Simulation summary

Compound & Space group & Case & Method & Remark & ⁶⁷Zn electric quadrupole coupling e²qQ/h [MHz] & ∫(ρ↑ − ρ↓) dV over the atom's Voronoi cell [electrons] \\
\hline
wurtzite ZnO & P63mc & Cu on Zn's site next to a vacancy of Zn, charge 0, spin 3/2, about C1 symmetry, nucleus: Zn with 4 O at 1.94 to 2.01 Å, 3.18 Å from the atom with the most spin & r2SCAN on HSE06 geometries & another electronic state than HSE06's; sensitive to the k-mesh & 10.7 & 0.018 \\
monoclinic indium gallium zinc oxide & P2/m, No. 10 & tin on the gallium site complexed with a zinc vacancy, Ga and Zn ordered in rows, charge 0, spin 1/2, about C1 symmetry, nucleus: Zn with 4 O at 1.96 to 2.01 Å, 4.4 Å from the atom with the most spin & DD-PBE0 on HSE06 geometries & this charge is never the stable one & 6.07 & 0.002 \\